Calculated properties

Compound	Symmetry	Case	Functional	Remark	Result
hexagonal MoP	-	-	HSE12s	-	softest optical mode frequency at q = 0 (negative if unstable) 425.0 cm⁻¹
Nb<sub>2</sub>Hf<sub>2</sub>GeSi	#99	in the Nb<sub>2</sub>Ti<sub>2</sub>GeSi lattice	MACE-MPA-0 (machine-learned potential)	-	softest optical mode frequency at q = 0 (negative if unstable) 109.2 cm⁻¹
BaScF<sub>5</sub>	#123	in the BaYF<sub>5</sub> lattice	DFT (r2SCAN)	doubtful: two programs disagree under PBEsol	softest optical mode frequency at q = 0 (negative if unstable) -132.2 cm⁻¹
TiNbAl4	F-43m	-	DFT (PBEsol)	-	softest optical mode frequency at q = 0 (negative if unstable) 109.5 cm⁻¹
YbOCl	#166	at 2 GPa	r2SCAN+D3(BJ)	-	softest optical mode frequency at q = 0 (negative if unstable) 79.98 cm⁻¹
MnCdZnO<sub>3</sub>	#164	in the MgCdZnO<sub>3</sub> lattice	SevenNet-l3i5 (machine-learned potential)	-	softest optical mode frequency at q = 0 (negative if unstable) 53.98 cm⁻¹
BCl	#137	at 0.5 GPa	HSE06+D3	-	softest optical mode frequency at q = 0 (negative if unstable) 38.72 cm⁻¹
WPt<sub>2</sub>Ni	#139	-	hybrid DFT (HSE06)	-	softest optical mode frequency at q = 0 (negative if unstable) 110.7 cm⁻¹
CaMgZnAl	#216	at 1.5 GPa	DFT-LDA	-	softest optical mode frequency at q = 0 (negative if unstable) 125.0 cm⁻¹
Ti<sub>2</sub>NbAl<sub>3</sub>	#65	-	PET-OMAD-S (machine-learned potential)	-	softest optical mode frequency at q = 0 (negative if unstable) 203.7 cm⁻¹
InGa2Al3Sb6	P3m1	-	PET-MAD-S 1.6+D3(BJ) (machine-learned potential)	-	softest optical mode frequency at q = 0 (negative if unstable) 27.18 cm⁻¹
Sc<sub>2</sub>SbSe	#166	-	hybrid DFT (HSE06)	-	softest optical mode frequency at q = 0 (negative if unstable) 142.0 cm⁻¹
Nb<sub>2</sub>Mn	#139	-	DFT (r2SCAN)	-	softest optical mode frequency at q = 0 (negative if unstable) 184.2 cm⁻¹
Ca<sub>3</sub>PbS<sub>4</sub>	#123	at 4 GPa	DFT (PBEsol)	-	softest optical mode frequency at q = 0 (negative if unstable) 50.32 cm⁻¹
Cd<sub>2</sub>HgBe<sub>2</sub>Se<sub>5</sub>	#160	in the Cd<sub>2</sub>HgBe<sub>2</sub>S<sub>5</sub> lattice	DFT (PBEsol)	-	softest optical mode frequency at q = 0 (negative if unstable) -27.19 cm⁻¹
rhombohedral Ba<sub>2</sub>BiSbO<sub>6</sub>	-	-	MACE-MPA-0 (machine-learned potential)	-	softest optical mode frequency at q = 0 (negative if unstable) 43.87 cm⁻¹
ordered CdSe<sub>0.5</sub>Te<sub>0.5</sub>	#160	-	DFT (PBEsol)	-	softest optical mode frequency at q = 0 (negative if unstable) 23.82 cm⁻¹
BiSb<sub>3</sub>STe<sub>5</sub>	#6	-	MACE-MPA-0+D3(BJ) (machine-learned potential)	-	softest optical mode frequency at q = 0 (negative if unstable) 40.79 cm⁻¹
BaInCu<sub>2</sub>	#160	-	hybrid DFT (HSE06)	-	softest optical mode frequency at q = 0 (negative if unstable) 52.24 cm⁻¹
NbPd<sub>2</sub>	#71	at 2 GPa	DFT (PBEsol)	-	softest optical mode frequency at q = 0 (negative if unstable) 139.4 cm⁻¹
CsPb<sub>2</sub>F<sub>5</sub>	#139	+1.6% strain applied along the [100] axis	DFT (PBEsol)	-	softest optical mode frequency at q = 0 (negative if unstable) 44.39 cm⁻¹; mean electronic dielectric constant ε<sub>∞</sub> 3.329; long-wavelength refractive index n<sub>∞</sub> averaged over polarisation directions 1.825
Na<sub>4</sub>CuI<sub>5</sub>	#71	-	PET-OMat-S (machine-learned potential)	-	softest optical mode frequency at q = 0 (negative if unstable) -83.48 cm⁻¹
RbInO<sub>2</sub>	#166	in the KInO<sub>2</sub> lattice	DFT (PBEsol)	-	softest optical mode frequency at q = 0 (negative if unstable) 97.03 cm⁻¹; mean electronic dielectric constant ε<sub>∞</sub> 4.149; long-wavelength refractive index n<sub>∞</sub> averaged over polarisation directions 2.037; Δn (n<sub>e</sub> − n<sub>o</sub>) -0.140
BaZnBiF	#129	-	DFT (PBEsol)	-	softest optical mode frequency at q = 0 (negative if unstable) 21.46 cm⁻¹
BaZrWO6	P312	-	CHGNet 0.3.0+D3(BJ) (machine-learned potential)	-	softest optical mode frequency at q = 0 (negative if unstable) 75.47 cm⁻¹
Nb<sub>2</sub>Ti<sub>2</sub>C<sub>3</sub>	#160	-	DFT (PBEsol)	-	softest optical mode frequency at q = 0 (negative if unstable) 79.17 cm⁻¹
HfSeH2	Pmn21	+2% uniaxial strain along [100], other dimensions held	DFT (PBEsol)	-	softest optical mode frequency at q = 0 (negative if unstable) 89.33 cm⁻¹
LaYRuPd	#216	-	PET-OMat-S (machine-learned potential)	-	softest optical mode frequency at q = 0 (negative if unstable) 65.35 cm⁻¹
Zr<sub>2</sub>N<sub>2</sub>Se	#194	+1% (0001) biaxial strain, out-of-plane dimension fixed	HISS	-	softest optical mode frequency at q = 0 (negative if unstable) 70.75 cm⁻¹
MnGe	#191	-	hybrid DFT (HSE06)	doubtful	softest optical mode frequency at q = 0 (negative if unstable) 78.69 cm⁻¹
Te	#152	[0001], [1-100] shear strain component = +3%	vdW-DF3-opt1	doubtful: it relaxed to a cell whose proportions differ from the given one's by over 8%	softest optical mode frequency at q = 0 (negative if unstable) 79.02 cm⁻¹
Al<sub>4</sub>N<sub>3</sub>P	#215	ε<sub>biax</sub> = +1.5% in the (001) plane	DFT (r2SCAN)	-	softest optical mode frequency at q = 0 (negative if unstable) 250.6 cm⁻¹; mean κ<sub>lat</sub> (T = 300 K) 63.31 W/m-K; κ<sub>L</sub> (⊥ c, 300 K) 64.33 W/m-K; κ<sub>L</sub>,c(300 K) 61.28 W/m-K; average lattice thermal conductivity of the isotopically pure crystal at 300 K 63.32 W/m-K